Computed values

r2SCAN on HSE06 geometries predicts that a palladium dopant on a germanium site in argutite (germanium(IV) oxide) (charge -1, spin 1/2, about C2h symmetry, nucleus: Ge with 6 O at 1.87 to 1.92 Å, 3.42 Å from the atom with the most spin, mean of 2 alike) (remark: the isotropic part lacks core polarization) has an isotropic ⁷³Ge hyperfine constant of -2.32 MHz and an anisotropic ⁷³Ge hyperfine coupling constant b (A∥ = a + 2b) of -0.07 MHz.

LAK on r2SCAN geometries predicts that a Ga atom (bonded to 4 O; to 5 O without the defect; 3.70 Å from the defect) at an O vacancy holding one H (charge -1; as H on metal; the missing O was bonded to 3 Ga; nearest metals Ga at 1.5 Å, Ga at 2.1 Å, Ga at 2.4 Å, Ga at 3.7 Å and Ga at 3.8 Å) in amorphous In-Ga-Zn oxide (In:Ga:Zn = 1:4:1) (remark: such values missed their lab check; a learned potential made the glass; metals trap two of the electrons, and in HSE06 such forms are almost never as stable as charge +1; the sign means little, as η is near 1) has a ⁷¹Ga quadrupolar coupling constant C_Q of 18.7 MHz.

a collision-limit estimate on CCSD(T)//PBE0-D3(BJ) gives the gas-phase reaction TaCl → Ta + Cl (remark: not checked against measurements; spin-orbit coupling is treated only roughly; a ground state's spin is unsure; a large T1 diagnostic; the program warned about an electronic state) a log10 of an upper bound on the high-pressure rate constant in s⁻¹ at 200 °C of -29.5, a log10 of an upper bound on the high-pressure rate constant in s⁻¹ at 300 °C of -21.8 and a log10 of an upper bound on the high-pressure rate constant in s⁻¹ at 400 °C of -16.4.

r2SCAN predicts that a Ga atom (bonded to 4 O; 3.88 Å from the defect) at an O vacancy (charge 0; the missing O was bonded to 3 Ga; nearest metals Ga at 1.5 Å, Ga at 1.5 Å, Ga at 3.4 Å, Ga at 3.7 Å and Ga at 3.7 Å) in amorphous oxide of In and Ga in the atomic ratio 1:5 (remark: not checked against measurements; a learned potential made the glass; includes a lasting rearrangement of the glass; with the core hole its sign may differ) has an initial-state chemical shift of the Ga 1s binding energy from its mean in the defect-free film of -0.22 eV and an initial-state Ga 1s core-level binding energy shift relative to the same atom in the defect-free structure of -0.31 eV.

PBEsol at r2SCAN's lattice predicts that a silicon dopant on a zirconium site complexed with a fluorine dopant on an oxygen site in monoclinic zirconium(IV) oxide (P21/c) (charge +1, at a 3-fold site of O, C1 symmetry, atom: the defect's Si, with 5 O as neighbours) has a highest local vibrational mode (LVM) frequency with only this atom allowed to move of 513 cm^-1.

r2SCAN gives Sb migration by the interstitial mechanism in RuSi (Pm-3m) a μ(Sb) at the transition state of 0 μB, a relaxation volume ΔV_rel at the transition state of 39.6 Å3, a d_min(Sb-Si) at the TS of 2.33 angstrom and a d_min(Sb-Ru) at the TS of 2.41 angstrom.

DD-r2SCAN predicts that a phosphorus dopant on an oxygen site in rutile tin(IV) oxide (net spin 0 μB at charge +7 and 1 μB at charge +6, in a metastable form at charge +6) (remark: it has rearranged away from the named sites; one charge is never the lowest (negative U); an unsure charge correction; such values missed their lab check) has a reorganisation energy λ for q = +7, starting at the q = +6 equilibrium geometry of 1.06 eV, a Huang–Rhys factor in charge state +7, starting from the geometry of charge state +6 of 38, an effective vibrational quantum ħΩ at charge +7 along the generalized coordinate Q between charge states +7 and +6 of 22 meV, an effective vibrational quantum ħΩ at charge +6 along the generalized coordinate Q between charge states +7 and +6 of 20 meV and an emission FWHM at 0 K for hole capture in charge state +6 of 0.48 eV.

ωB97X-D3(BJ) predicts that the RC for the gas-phase protolysis SnCl2 + HN(CH3)2 → Sn(N(CH3)2)Cl + HCl (singlet) has a scissile Sn–Cl bond distance of 2.40 angstrom, a Sn-Cl MBO (bond broken on reaction) of 0.85, a scissile H–N bond distance of 1.02 angstrom, a H-N MBO (bond broken on reaction) of 0.94, a Sn–N distance (bond formed in the reaction) of 2.33 angstrom and a MBO(Sn–N) for the bond formed during the reaction of 0.38.

PBEsol on HSE06 geometries gives Au on Si's site next to Bi on Si's site in diamond cubic Si (Fd-3m) (charge +1, spin 3/2, about C3v symmetry, nucleus: Au with 3 Si at 2.41 Å and 1 Bi at 2.75 Å, part of the defect and with the most spin) (remark: the ground state is unsure; not a gapped ground state in this method) a N↑ − N↓ in the atom's Voronoi cell of 0.366 electrons.

r2SCAN+rVV10 predicts that Ca-Ti co-doped wurtzite Al0.67Sc0.33N with 8.33% Ca and 8.33% Ti on the cation sites (stress-free, one quasi-random Al24Sc16Ti4Ca4N48 cell, single domain) (remark: not checked against measurements; functionals disagree widely) has a piezoelectric tensor element e33 of 2.92 C m⁻².

binary-encounter-Bethe (BEB) theory on G0W0 levels//ωB97X-D3(BJ) predicts that gaseous ZrCl3(OAc) (name: (acetato)trichlorozirconium) (remark: not checked against measurements) has a total EI cross section (12 eV) of 0.0930 Å², a total EI cross section (15 eV) of 2.45 Å², a total EI cross section (20 eV) of 7.24 Å², a total EI cross section (30 eV) of 14.1 Å², a total EI cross section (50 eV) of 19.9 Å² and a total EI cross section (70 eV) of 21.3 Å².

optB86b-vdW on r2SCAN geometries gives cobalt diffusion via vacancies in Al3 Ni2 (P-3m1) (on Ni's site, paired with a vacancy of Ni) (remark: not checked against measurements) a solute–vacancy binding energy (positive = attractive) of 0.03 eV.

PBEsol on r2SCAN geometries gives an extra La atom in densified amorphous SiO2 (charge +1, Fermi level at mid-gap, mean over cells' lowest sites) (remark: not checked against measurements; the glass is a bond-switching model) a solution energy referenced to bulk La of -1.62 eV and a solution energy referenced to the isolated La atom of -6.36 eV.

PBEsol predicts that substitutional Mo on Si sites at the (114)[1-10] symmetric tilt grain boundary of C11b-WSi2 (one solute atom per 0.82 nm²) (remark: not checked against measurements; the fracture surfaces are metastable) has a free-surface minus interface segregation energy per solute atom (Rice-Wang, negative = embrittling), with the most stable site on either fracture surface of 0.17 eV.

rev-vdW-DF2 predicts that monolayer PtSSe on monolayer GaS, S-Pt-Se from the bottom, in AbbA BaC stacking (sites lettered from the bottom, anions in capitals, strained to a common lattice) (remark: not checked against measurements) has a change in electrostatic potential from the bottom vacuum to the top vacuum of 586.7 mV, an interlayer C-mode frequency (rigid-layer approximation) of 14.7 cm^-1 and a rigid-layer breathing mode frequency of 30.0 cm^-1.

HSE06 ΔSCF on r2SCAN+rVV10 geometries predicts that a C atom (in C5HF6O2, which has no bond to the surface; bonded to O and 2 C; one of 2 alike) of reacted hexafluoroacetylacetone (enol) (split into C5HF6O2 (with no bond to the surface) and H (on O)) on hydroxylated α-Al2O3(0001) (15.3 bridging OH/nm²) (coverage 0.73 per nm²) (remark: not checked against measurements; other products may be lower; less sure, as electrons probably drifted into a level that the hole pulls down) has a core-level C 1s binding-energy shift (relative to C bonded to O and 2 C in gaseous Hhfac, a mean over 2 such atoms) of -2.75 eV.